Relaxed structures from a DFT study of interstitial Be at the threading mixed (a+c) dislocation in AlN (P63mc)

They can include metastable forms and reference structures, such as a clean host or a free molecule. Learned potentials proposed many of the starting structures, and made any amorphous part.

The defect in the dipole's cell (Al336BeN336), relaxed in r2SCAN:
673
Lattice="18.421 -18.8895 1.8583 18.7425 18.8895 -2.6399 0 0 9.9566" pbc="T T T"
N 22.897 11.655 -1.531
Al 27.48 7.235 -1.404
N 16.722 11.741 -1.445
N 19.839 11.698 -1.401
Al 25.933 9.854 -1.263
Al 13.493 9.949 -1.183
N 18.52 14.421 -1.178
N 21.583 14.375 -1.248
N 15.431 14.479 -1.172
Al 24.43 7.206 -1.078
Al 26.064 4.573 -1.046
Al 15.105 7.209 -1.01
Al 22.873 9.871 -0.99
Al 24.464 12.52 -1.006
Al 18.255 7.216 -0.885
Al 21.363 7.201 -0.909
Al 16.655 9.92 -0.931
Al 19.786 9.895 -0.878
Al 15.171 12.648 -0.868
N 20.414 17.1 -0.925
N 17.338 17.159 -0.871
Al 27.896 2.016 -0.771
Al 16.828 4.519 -0.807
Al 19.952 4.52 -0.777
Al 23.031 4.517 -0.849
Al 18.313 12.602 -0.753
Al 21.413 12.57 -0.797
Al 24.844 1.843 -0.691
Al 34.539 1.039 -0.566
Al 31.411 1.253 -0.617
Al 18.673 1.821 -0.592
Al 21.762 1.818 -0.62
Al 29.606 -0.518 -0.523
Al 17.021 15.337 -0.481
Al 20.104 15.287 -0.524
Al 26.667 -0.824 -0.435
N 31.87 4.686 -0.283
Al 18.931 18.016 -0.211
Al 9.444 0.454 -0.07
Al 33.41 3.72 -0.06
Al 28.702 -3.477 0.027
N 7.092 4.408 -0.017
N 30.579 -4.206 0.081
Al 6.561 0.779 0.067
Al 3.51 0.87 0.09
Al 13.174 -3.682 0.234
N 28.968 4.647 0.335
N 8.824 7.083 0.277
Al 5.43 3.535 0.396
N 10.389 9.878 0.39
Al 30.398 -6.112 0.518
N 10.37 4.265 0.467
N 27.429 7.251 0.476
N 8.722 -4.67 0.641
Al 8.62 3.43 0.599
N 11.959 7.109 0.631
N 25.892 9.882 0.622
Al 11.762 -6.375 0.712
Al 30.542 3.902 0.747
Al 7.185 6.198 0.687
N 13.517 9.931 0.736
N 7.172 -7.279 0.8
N 26.049 4.554 0.835
N 24.409 7.209 0.809
Al 29.007 6.405 0.896
N 15.122 7.194 0.903
N 22.847 9.889 0.902
N 24.411 12.561 0.882
Al 10.25 -9.023 0.983
Al 10.274 -3.875 1.006
N 13.673 4.411 0.952
N 23.039 4.507 1.044
Al 10.357 6.118 1.023
N 18.264 7.213 1.019
N 21.36 7.202 0.987
Al 27.465 9.007 1.047
N 16.661 9.931 0.979
N 19.776 9.908 1.022
N 15.156 12.666 1.037
N 32.702 -1.543 1.068
N 27.942 1.945 1.115
N 16.849 4.498 1.101
N 19.968 4.508 1.123
N 21.374 12.599 1.099
Al 8.743 -6.417 1.211
N 5.832 -4.579 1.183
Al 32.322 -3.392 1.184
N 24.865 1.82 1.207
Al 11.927 8.964 1.161
N 18.286 12.624 1.15
N 34.523 1.049 1.338
N 31.434 1.363 1.28
N 12.498 1.612 1.322
N 15.601 1.765 1.304
N 18.694 1.803 1.31
N 21.782 1.802 1.281
Al 25.976 6.342 1.311
Al 13.529 11.757 1.329
N 29.574 -0.562 1.354
Al 27.618 3.737 1.393
Al 13.551 6.258 1.403
Al 24.404 8.983 1.378
N 20.03 15.324 1.373
N 16.918 15.362 1.413
N 7.801 -1.971 1.508
N 20.508 -0.906 1.509
N 23.588 -0.901 1.481
N 26.656 -0.846 1.457
Al 12.156 3.44 1.531
Al 22.922 6.304 1.544
Al 15.072 9.021 1.454
N 4.741 -1.837 1.629
N 11.317 -1.333 1.632
N 14.345 -0.994 1.628
N 17.427 -0.916 1.555
Al 24.609 3.629 1.632
Al 16.709 6.317 1.592
Al 19.833 6.313 1.633
Al 18.217 9.017 1.592
Al 21.328 8.99 1.563
Al 16.691 11.732 1.639
Al 22.91 11.651 1.558
N 22.323 -14.39 1.72
N 19.212 -14.332 1.747
Al 7.391 -3.751 1.741
N 19.223 -3.612 1.734
N 22.31 -3.618 1.694
N 25.423 -3.597 1.716
Al 34.308 -0.778 1.731
Al 15.316 3.585 1.707
Al 21.542 3.611 1.742
Al 19.829 11.688 1.678
N 18.866 18.055 1.685
Al 31.327 -0.524 1.837
N 9.415 0.485 1.792
Al 18.444 3.616 1.766
N 33.383 3.786 1.809
Al 21.554 14.356 1.835
Al 15.237 14.473 1.795
N 16.152 -14.264 1.912
N 20.925 -11.688 1.872
N 24.069 -11.745 1.917
N 22.533 -9.026 1.913
N 20.92 -6.319 1.852
N 24.039 -6.33 1.868
N 16.161 -3.632 1.855
N 28.61 -3.509 1.945
Al 23.364 0.916 1.913
Al 26.468 0.987 1.851
Al 29.581 1.365 1.919
Al 18.458 14.394 1.888
Al 18.864 -17.965 1.994
N 17.829 -11.644 1.981
N 19.418 -8.993 1.951
N 25.674 -9.045 2.016
N 17.829 -6.308 1.951
N 27.184 -6.298 2.003
Al 4.411 -3.645 2.007
N 6.567 0.817 1.956
Al 14.123 0.836 2.002
N 3.523 0.896 1.988
Al 17.19 0.9 1.978
Al 20.273 0.907 1.956
N 16.333 -8.979 2.132
N 13.146 -3.758 2.1
Al 22.082 -1.801 2.149
Al 25.172 -1.769 2.139
Al 28.271 -1.644 2.135
Al 33.041 2.005 2.076
Al 20.376 17.076 2.148
Al 20.735 -15.293 2.234
N 14.769 -6.341 2.183
Al 19.003 -1.801 2.189
Al 11.174 0.523 2.175
Al 17.296 17.127 2.201
Al 17.671 -15.24 2.329
N 14.763 -11.605 2.258
Al 20.787 -4.508 2.349
Al 23.888 -4.505 2.343
Al 15.938 -1.823 2.273
Al 9.488 -1.486 2.338
Al 6.354 -1.018 2.295
N 5.451 3.568 2.303
Al 22.465 -12.62 2.423
N 30.386 -6.195 2.429
Al 17.724 -4.506 2.44
Al 27.021 -4.452 2.417
Al 12.895 -1.969 2.393
Al 3.261 -0.923 2.369
Al 19.369 -12.577 2.461
Al 20.97 -9.905 2.503
Al 24.087 -9.94 2.531
N 13.26 -8.973 2.453
Al 19.389 -7.201 2.511
Al 22.483 -7.218 2.464
Al 25.613 -7.215 2.543
N 8.638 3.437 2.492
N 30.412 3.716 2.512
Al 17.89 -9.878 2.62
N 11.71 -6.343 2.591
Al 14.71 -4.552 2.65
N 7.207 6.21 2.596
Al 16.313 -12.531 2.658
N 11.718 -11.597 2.677
Al 27.227 -9.968 2.706
Al 16.334 -7.203 2.689
Al 8.197 1.594 2.655
Al 5.117 1.741 2.672
Al 2.039 1.803 2.692
Al 28.754 -7.171 2.766
N 10.144 -3.66 2.777
Al 31.957 4.609 2.831
N 28.951 6.363 2.776
Al 14.833 -9.853 2.886
N 10.199 -8.997 2.863
N 10.41 6.116 2.946
N 27.418 8.98 2.931
Al 13.29 -7.209 3.013
Al 30.34 -4.357 3.01
Al 7.093 4.367 3.046
Al 13.291 -12.475 3.053
N 8.685 -6.362 3.09
Al 11.701 -4.556 3.107
N 32.11 -3.477 3.074
N 11.958 8.949 3.083
N 25.924 6.309 3.197
N 13.537 11.764 3.235
Al 11.781 -9.854 3.273
N 27.521 3.665 3.258
N 13.581 6.242 3.314
Al 8.787 7.063 3.341
N 24.367 8.966 3.267
N 12.137 3.449 3.423
N 22.882 6.282 3.438
N 15.09 9.021 3.367
N 22.894 11.656 3.447
Al 10.259 -7.25 3.457
N 24.544 3.592 3.524
Al 29.084 4.618 3.454
N 16.705 6.305 3.498
N 19.808 6.299 3.533
N 18.212 9.023 3.496
N 21.309 8.985 3.459
Al 10.325 9.842 3.476
N 16.693 11.77 3.549
N 7.286 -3.664 3.607
N 34.224 -0.773 3.613
N 15.295 3.564 3.614
N 21.494 3.582 3.641
Al 10.408 4.289 3.551
Al 27.479 7.234 3.575
N 19.83 11.703 3.578
N 31.294 -0.568 3.709
N 18.41 3.591 3.669
Al 11.94 7.117 3.692
Al 25.933 9.854 3.716
N 21.575 14.377 3.728
N 15.302 14.578 3.75
Al 8.838 -4.627 3.76
N 23.311 0.881 3.815
N 26.413 0.954 3.754
N 29.53 1.297 3.808
Al 13.49 9.935 3.81
N 18.499 14.426 3.787
N 18.869 -17.943 3.895
Al 7.218 -7.26 3.899
N 4.333 -3.597 3.897
N 14.096 0.8 3.897
N 17.153 0.866 3.877
N 20.227 0.875 3.857
Al 26.062 4.575 3.931
Al 24.428 7.207 3.9
N 25.119 -1.802 4.043
N 28.198 -1.668 4.024
N 33.018 2.042 3.955
Al 13.649 4.454 4.013
Al 15.105 7.207 3.97
Al 16.644 9.934 4.046
Al 22.871 9.872 3.988
Al 24.462 12.521 3.972
N 20.409 17.104 4.048
N 20.747 -15.27 4.137
N 18.956 -1.835 4.088
N 22.033 -1.833 4.051
Al 32.623 -1.701 4.117
N 11.153 0.552 4.05
Al 23.028 4.52 4.129
Al 18.251 7.221 4.093
Al 21.361 7.203 4.069
Al 19.783 9.898 4.1
Al 15.127 12.709 4.093
N 17.333 17.176 4.103
N 17.669 -15.219 4.223
N 20.74 -4.535 4.248
N 23.825 -4.534 4.247
N 15.894 -1.863 4.169
N 9.428 -1.379 4.239
N 6.291 -0.962 4.197
Al 27.887 2.018 4.201
Al 16.827 4.519 4.171
Al 19.95 4.522 4.201
Al 18.305 12.609 4.227
Al 21.41 12.571 4.18
N 22.473 -12.601 4.325
Al 5.84 -4.599 4.282
N 17.674 -4.537 4.333
N 26.89 -4.5 4.302
N 12.874 -2.025 4.272
N 3.197 -0.876 4.268
Al 24.831 1.852 4.285
N 19.363 -12.561 4.357
N 20.958 -9.902 4.401
N 24.088 -9.941 4.438
N 19.357 -7.214 4.407
N 22.46 -7.232 4.366
Al 34.489 0.987 4.393
Al 31.401 1.22 4.355
Al 12.499 1.679 4.393
Al 15.583 1.796 4.378
Al 18.67 1.822 4.386
Al 21.755 1.821 4.358
Al 20.101 15.29 4.447
N 16.293 -12.512 4.543
N 17.865 -9.874 4.511
N 25.596 -7.239 4.453
N 14.645 -4.589 4.533
Al 26.605 -0.791 4.545
Al 29.557 -0.519 4.47
N 8.144 1.66 4.545
Al 17.016 15.353 4.466
Al 17.388 -17.027 4.626
N 27.234 -10 4.623
N 16.287 -7.218 4.578
Al 7.745 -2.044 4.608
Al 17.408 -0.892 4.633
Al 20.481 -0.887 4.587
Al 23.552 -0.877 4.56
N 1.989 1.845 4.59
N 5.073 1.789 4.571
N 28.709 -7.269 4.665
Al 4.705 -1.867 4.707
Al 11.287 -1.212 4.727
Al 14.331 -0.951 4.705
N 31.871 4.676 4.695
Al 19.245 -14.369 4.831
Al 22.342 -14.42 4.795
N 14.791 -9.862 4.771
N 29.895 -4.539 4.799
Al 19.201 -3.595 4.815
Al 22.267 -3.601 4.773
Al 25.331 -3.576 4.8
Al 28.331 -3.448 4.802
Al 18.935 18.021 4.768
N 13.245 -12.499 4.93
N 13.23 -7.238 4.896
Al 20.906 -6.308 4.93
Al 24.005 -6.317 4.939
Al 16.158 -3.607 4.941
Al 9.442 0.454 4.909
Al 33.408 3.7 4.916
Al 16.209 -14.307 5.004
Al 24.061 -11.759 4.987
Al 20.937 -11.702 4.951
Al 19.427 -8.992 5.033
Al 22.523 -9.025 4.987
Al 17.832 -6.296 5.035
N 11.615 -4.636 4.974
Al 6.556 0.779 5.045
N 7.091 4.409 4.962
Al 17.863 -11.659 5.068
Al 25.646 -9.049 5.081
Al 27.122 -6.273 5.065
Al 3.501 0.869 5.067
N 11.734 -9.879 5.154
Al 16.36 -8.978 5.221
Al 13.172 -3.682 5.212
N 10.2 -7.282 5.335
Al 30.242 -6.362 5.308
Al 14.789 -6.322 5.278
N 28.977 4.641 5.315
N 8.823 7.087 5.26
Al 14.817 -11.628 5.353
Al 5.428 3.535 5.375
N 10.372 4.267 5.447
N 10.374 9.894 5.394
Al 13.303 -8.986 5.548
N 27.432 7.248 5.454
N 8.72 -4.67 5.62
Al 8.619 3.432 5.578
N 11.96 7.119 5.609
N 25.894 9.879 5.6
Al 11.761 -6.375 5.691
Al 30.549 3.879 5.725
Al 7.185 6.2 5.669
N 13.509 9.977 5.726
Al 11.78 -11.626 5.776
N 7.17 -7.279 5.779
N 26.049 4.556 5.812
N 24.409 7.209 5.787
N 13.673 4.415 5.931
Al 29.011 6.4 5.873
N 15.118 7.205 5.883
N 22.848 9.886 5.88
N 24.414 12.559 5.859
Al 10.25 -9.023 5.961
Al 10.273 -3.876 5.984
N 32.687 -1.536 6.031
N 23.037 4.508 6.022
Al 10.358 6.123 6.002
N 18.262 7.215 5.996
N 21.36 7.201 5.965
Al 27.467 9.004 6.025
N 16.658 9.937 5.951
N 19.777 9.905 5.999
N 15.16 12.739 6.011
N 27.937 1.949 6.088
N 16.847 4.501 6.079
N 19.967 4.509 6.101
Al 11.926 8.98 6.139
N 18.298 12.626 6.131
N 21.38 12.596 6.077
Al 8.742 -6.418 6.189
N 5.829 -4.578 6.161
N 31.425 1.383 6.248
N 24.859 1.826 6.186
N 29.558 -0.541 6.345
N 34.513 1.069 6.292
N 12.498 1.614 6.301
N 15.6 1.766 6.282
N 18.692 1.804 6.289
N 21.778 1.804 6.259
Al 25.977 6.342 6.289
Al 13.477 11.843 6.296
N 20.085 15.329 6.346
N 26.623 -0.817 6.438
Al 27.618 3.739 6.368
Al 13.55 6.263 6.382
Al 15.065 9.039 6.431
Al 24.406 8.982 6.356
N 17.078 15.386 6.368
N 17.332 -16.993 6.519
N 7.8 -1.971 6.486
N 17.425 -0.916 6.533
N 20.502 -0.905 6.488
N 23.574 -0.897 6.459
Al 12.156 3.442 6.509
Al 22.922 6.305 6.522
Al 21.329 8.988 6.542
Al 22.915 11.648 6.536
Al 32.444 -3.278 6.609
N 4.738 -1.835 6.606
N 11.316 -1.332 6.609
N 14.344 -0.993 6.607
Al 24.607 3.633 6.612
Al 16.706 6.322 6.57
Al 19.832 6.314 6.611
Al 18.215 9.018 6.569
Al 16.69 11.731 6.6
N 22.32 -14.391 6.698
N 19.204 -14.339 6.726
Al 29.99 -4.282 6.686
Al 7.39 -3.751 6.719
N 19.216 -3.613 6.713
N 22.293 -3.617 6.676
N 25.373 -3.592 6.71
N 28.34 -3.407 6.682
Al 34.314 -0.748 6.686
Al 15.315 3.587 6.686
Al 18.442 3.617 6.744
Al 21.541 3.612 6.72
Al 19.836 11.682 6.657
N 18.914 18.069 6.665
N 20.915 -6.32 6.831
N 24.028 -6.328 6.847
N 16.159 -3.633 6.834
Al 31.321 -0.51 6.803
N 9.414 0.486 6.771
Al 26.462 1.005 6.838
N 33.382 3.79 6.788
Al 21.585 14.353 6.814
N 16.146 -14.273 6.889
N 20.922 -11.691 6.851
N 24.069 -11.744 6.897
N 19.416 -8.995 6.93
N 22.531 -9.027 6.892
N 17.827 -6.309 6.93
N 6.566 0.819 6.934
Al 20.271 0.908 6.935
Al 23.36 0.919 6.893
Al 29.578 1.381 6.902
Al 18.547 14.393 6.873
Al 15.536 14.477 6.905
Al 18.844 -17.975 6.972
N 17.827 -11.647 6.959
N 25.672 -9.041 6.994
N 27.163 -6.263 6.982
Al 4.409 -3.644 6.983
Al 14.123 0.837 6.981
N 3.521 0.899 6.965
Al 17.189 0.901 6.957
N 16.333 -8.981 7.11
N 13.146 -3.758 7.078
Al 22.076 -1.8 7.131
Al 25.158 -1.761 7.122
Al 28.237 -1.613 7.101
Al 33.041 2.01 7.06
Al 20.408 17.077 7.129
Al 20.729 -15.297 7.213
N 14.762 -11.609 7.237
N 14.768 -6.342 7.161
N 30.292 -6.175 7.225
Al 19 -1.801 7.169
Al 11.174 0.523 7.153
Al 17.36 17.146 7.179
Al 17.66 -15.255 7.303
Al 20.779 -4.51 7.331
Al 23.868 -4.506 7.332
Al 15.936 -1.823 7.252
Al 9.488 -1.485 7.316
Al 6.353 -1.017 7.272
Al 3.261 -0.922 7.345
N 5.452 3.572 7.281
Al 19.366 -12.582 7.439
Al 22.464 -12.621 7.402
N 13.26 -8.975 7.432
Al 22.48 -7.22 7.443
Al 17.721 -4.507 7.42
Al 26.983 -4.42 7.428
Al 12.895 -1.969 7.372
Al 20.968 -9.907 7.481
Al 24.087 -9.938 7.509
Al 19.387 -7.203 7.49
Al 25.612 -7.208 7.516
N 8.638 3.44 7.471
N 30.412 3.715 7.495
Al 16.311 -12.537 7.635
Al 17.889 -9.881 7.598
N 11.71 -6.344 7.569
Al 14.709 -4.553 7.628
Al 8.196 1.596 7.633
N 7.215 6.222 7.577
N 11.721 -11.6 7.655
Al 27.222 -9.961 7.697
Al 16.333 -7.204 7.668
Al 5.117 1.743 7.65
Al 2.039 1.806 7.669
N 10.2 -8.999 7.841
Al 28.759 -7.126 7.755
N 10.147 -3.66 7.754
Al 31.955 4.613 7.808
N 28.951 6.363 7.753
Al 14.832 -9.856 7.864
N 10.414 6.124 7.924
N 27.419 8.979 7.908
Al 13.291 -12.483 8.03
Al 13.29 -7.211 7.991
Al 7.096 4.374 8.025
N 8.688 -6.364 8.067
Al 11.703 -4.556 8.084
N 11.973 8.961 8.053
N 27.522 3.661 8.235
N 25.925 6.308 8.176
N 24.368 8.965 8.245
N 13.559 11.805 8.233
Al 11.783 -9.857 8.251
N 13.581 6.246 8.292
Al 8.799 7.083 8.319
N 15.095 9.026 8.341
Al 10.26 -7.252 8.435
N 32.688 -3.171 8.445
N 12.137 3.452 8.4
Al 29.081 4.619 8.43
N 22.884 6.279 8.417
N 21.312 8.983 8.438
Al 10.377 9.909 8.44
N 24.548 3.587 8.504
Al 10.409 4.294 8.528
N 16.706 6.305 8.475
N 19.811 6.296 8.511
N 18.219 9.014 8.473
N 7.293 -3.665 8.583
N 34.353 -0.663 8.578
N 15.295 3.565 8.592
N 18.411 3.591 8.648
N 21.497 3.58 8.62
Al 8.843 -4.628 8.737
Be 31.257 -3.776 8.654
N 31.356 -0.526 8.676
N 26.433 0.941 8.742
Al 11.941 7.127 8.669
N 20.232 0.874 8.836
N 23.321 0.878 8.794
N 29.544 1.305 8.793
N 18.865 -17.939 8.872
Al 7.221 -7.262 8.876
N 4.352 -3.597 8.873
N 14.097 0.801 8.876
N 17.155 0.866 8.856
N 33.039 2.061 8.946
N 22.052 -1.833 9.032
N 25.159 -1.803 9.025
N 28.288 -1.718 9.012
N 11.155 0.553 9.028
Al 13.649 4.456 8.991
N 20.747 -15.267 9.114
N 15.897 -1.863 9.148
N 18.965 -1.835 9.068
N 17.667 -15.214 9.196
N 20.763 -4.532 9.229
N 23.895 -4.525 9.237
N 12.877 -2.024 9.25
Al 32.805 -1.478 9.162
N 9.432 -1.38 9.217
N 6.3 -0.961 9.174
N 3.217 -0.873 9.245
N 19.365 -12.559 9.335
N 22.477 -12.597 9.304
N 22.478 -7.224 9.346
Al 5.852 -4.602 9.259
N 17.683 -4.535 9.312
N 20.963 -9.897 9.38
N 24.1 -9.929 9.417
N 19.364 -7.211 9.385
N 25.642 -7.213 9.431
N 27.125 -4.445 9.355
Al 12.5 1.68 9.371
Al 15.585 1.796 9.357
N 16.294 -12.51 9.521
N 17.867 -9.873 9.49
N 14.648 -4.589 9.511
Al 23.578 -0.882 9.539
N 8.147 1.661 9.524
N 5.08 1.79 9.549
Al 17.384 -17.021 9.598
N 27.261 -9.959 9.61
N 16.29 -7.217 9.556
Al 7.75 -2.046 9.586
Al 17.413 -0.892 9.611
Al 20.492 -0.889 9.565
N 2.004 1.85 9.568
N 14.792 -9.861 9.749
N 28.852 -7.116 9.687
Al 4.718 -1.868 9.685
Al 11.29 -1.212 9.706
Al 14.333 -0.951 9.683
Al 19.245 -14.367 9.808
Al 22.343 -14.417 9.773
Al 19.214 -3.596 9.793
Al 22.303 -3.601 9.75
Al 25.437 -3.568 9.779
N 13.245 -12.497 9.908
Al 20.939 -11.699 9.929
N 13.232 -7.238 9.875
Al 20.916 -6.306 9.909
Al 24.031 -6.312 9.92
Al 16.163 -3.607 9.919
Al 16.209 -14.305 9.982
Al 24.066 -11.751 9.966
Al 17.864 -11.657 10.046
Al 19.43 -8.99 10.011
Al 22.53 -9.02 9.966
Al 17.836 -6.295 10.013
N 11.616 -4.636 9.952
N 11.734 -9.879 10.132
Al 25.661 -9.032 10.064
Al 27.185 -6.257 10.057
Al 16.361 -8.977 10.199
Al 14.817 -11.627 10.33
N 10.201 -7.282 10.314
Al 14.791 -6.321 10.256
Al 13.304 -8.986 10.526
Al 11.779 -11.625 10.754
N 17.363 -16.964 11.497
